Simulation summary

According to rSCAN, NbVO5 (space group #8) (under biaxial strain of -1.6% in the (001) plane) (remark: doubtful) has a mh* (harmonic average over directions) of 2.100 m_0.
At the DFT-PBE level, InAl3P2As2 (space group R3m) (-2.25% biaxial strain in the (0001) plane, other dimensions held) shows a mh* (harmonic average over directions) of 0.301 m_0.
According to DFT (LDA), Sc4AlGaN6 (space group C2) (on the lattice of Sc4AlInN6) has a mh* (harmonic average over directions) of 0.460 m_0.
According to revTPSS, BaAl2HfO6 (space group #123) (under 10 GPa) (remark: doubtful) has a mh* (harmonic average over directions) of 1.760 m_0.
At the GLLB-SC level, W3MoSe6Te2 (space group P3m1) (+1.5% biaxial strain in the (0001) plane, other dimensions held) shows a mh* (harmonic average over directions) of 0.929 m_0.
At the DFT (LDA) level, Pb4SSe2Te (space group #160) (under biaxial strain of -1% in the (0001) plane) (remark: doubtful: the gap is so narrow that the bands may be inverted) shows a mh* (harmonic average over directions) of 0.112 m_0.
According to DFT-PBE, LuAlNb2O8 (space group #8) (remark: doubtful) has a mh* (harmonic average over directions) of 5.059 m_0.
According to DFT (r2SCAN), TiSiO4 (space group #216) (remark: doubtful) has a mh* (harmonic average over directions) of 1.661 m_0.
At the DFT (r2SCAN) level, NaFeSn2O6 (space group #15) (remark: not the ground state; doubtful) shows a mh* (harmonic average over directions) of 2.139 m_0.
According to DFT-PBE, InAlN2 (space group #8) (uniaxially strained by +3.6% along [010]) has a mh* (harmonic average over directions) of 0.402 m_0, a strain energy per atom of 10.50 meV per atom and a uniaxial stress (+ tensile, − compressive) of 7.082 GPa.
At the DFT (r2SCAN) level, MgZnO2 (space group #160) ((10-10) in-plane biaxial strain of -2.25%, no out-of-plane cell relaxation) (remark: doubtful) shows a mh* (harmonic average over directions) of 0.855 m_0.
At the DFT (LDA) level, Bi2FeAlO6 (space group #146) (under biaxial strain of +1.5% in the (0001) plane) (remark: doubtful) shows a mh* (harmonic average over directions) of 4.696 m_0.
According to revTPSS, Ge5Si9 (space group #8) has a mh* (harmonic average over directions) of 0.172 m_0.
At the DFT-PBEsol level, SnSiO4 (space group #5) (under 2 GPa) (remark: doubtful) shows a mh* (harmonic average over directions) of 5.239 m_0.
At the DFT (LDA) level, LaYAl2O6 (space group R32) (-1% biaxial strain in the (0001) plane) (remark: doubtful) shows a mh* (harmonic average over directions) of 1.659 m_0.
At the DFT (LDA) level, Al8AsPSb6 (space group #38) (+3.6% shear deformation between [001] and [100]) (remark: doubtful) shows a mh* (harmonic average over directions) of 0.343 m_0.
According to DFT-PBEsol, Cs2PtI3F3 (space group #42) (remark: doubtful: the gap is so narrow that the bands may be inverted) has a mh* (harmonic average over directions) of 0.413 m_0.
At the DFT-PBE level, cubic double perovskite Sr2ZnMoO6 ((110) in-plane biaxial strain of -3%, no out-of-plane cell relaxation) (remark: doubtful) shows a mh* (harmonic average over directions) of 0.680 m_0 and a strain energy per atom of 25.70 meV per atom.
According to r²SCAN+SOC, MgSnSiO5 (space group #38) (uniaxially strained by +0.8% along [001]) has a mh* (harmonic average over directions) of 2.736 m_0, a strain energy per atom of 0.473 meV per atom and a uniaxial stress (+ tensile, − compressive) of 1.703 GPa.
According to r²SCAN+SOC, zinc-blende AlSb ((111) in-plane biaxial strain of +3%, no out-of-plane cell relaxation) has a mh* (harmonic average over directions) of 0.160 m_0, a strain energy per atom of 21.27 meV per atom and an average of the two in-plane principal stresses (tension taken as positive) of 3.622 GPa. Measurements on unstrained AlSb (F-43m) find a hole mass of 0.4 m_e (mean value).
At the DFT-PBE level, Na2TaNbO6 (space group R3) (remark: doubtful) shows a mh* (harmonic average over directions) of 3.321 m_0.
According to DFT (r2SCAN), NaLiCu2Se2 (space group #71) has a mh* (harmonic average over directions) of 1.047 m_0.
According to DFT-PBEsol, tetragonal PbTiO3 (under biaxial strain of -1% in the (001) plane) (remark: doubtful) has a mh* (harmonic average over directions) of 0.477 m_0.
At the optB86b-vdW level, Pb2F2ClBr (space group #99) (uniaxially strained by -1.5% along [100]) (remark: doubtful) shows a mh* (harmonic average over directions) of 1.402 m_0.
At the DFT (r2SCAN) level, Al3As2Sb (space group #20) shows a mh* (harmonic average over directions) of 0.244 m_0 and a relative energy vs. I-4m2 ordering of -7.029 meV per atom.
At the SCAN level, GeSi11 (space group #5) shows a mh* (harmonic average over directions) of 0.220 m_0.
According to revTPSS, Mg4TeSe3 (space group #160) has a mh* (harmonic average over directions) of 0.517 m_0.
According to revPBE, LuPb2NbO6 (space group #123) (remark: doubtful) has a mh* (harmonic average over directions) of 0.806 m_0.
According to GLLB-SC, Ge5STe4 (space group #8) has a mh* (harmonic average over directions) of 0.313 m_0.
At the rev-vdW-DF2 level, ScGe2SbTe5 (space group #156) (under biaxial strain of +0.5% in the (0001) plane) shows a mh* (harmonic average over directions) of 0.128 m_0, a strain energy per atom of 0.331 meV per atom and an average of the two in-plane principal stresses (tension taken as positive) of 0.399 GPa.
At the DFT-PBEsol level, Ba2ZrPbO6 (space group #123) (remark: doubtful) shows a mh* (harmonic average over directions) of 0.839 m_0.
At the rSCAN level, YGaAl2N4 (space group #156) shows a mh* (harmonic average over directions) of 0.806 m_0.